Computed values

HSE06 predicts that ZnCdHg2SeTe3 (Pmm2) has a formation energy of -0.45 eV/atom.

LDA predicts that Sr2PtAl2Ga (P-6m2, no. 187) has a formation energy of -0.59 eV/atom.

MACE-MPA-0 (machine-learned potential) predicts that Ca2Pd3Cu (R-3m, no. 166) has a formation energy of -0.64 eV/atom.

RPA@r2SCAN predicts that GaP has a formation energy of -0.53 eV/atom. When it is measured, the formation enthalpy is -102 kJ/mol (cubic).

PET-OMat-S (machine-learned potential) gives CsRb2TlCl6 (R3, no. 146) a formation energy of -1.65 eV/atom.

OFR2 predicts that CaLiSn (I4/mmm, no. 139) has a formation energy of -0.50 eV/atom.

PET-MAD-S 1.6 (machine-learned potential) gives ordered Mg0.25Zn0.75Se (P-43m, no. 215) a formation energy of -1.01 eV/atom.

SevenNet-l3i5 (machine-learned potential) gives MgLaCo2P2 (P-3m1) a formation energy of -0.83 eV/atom.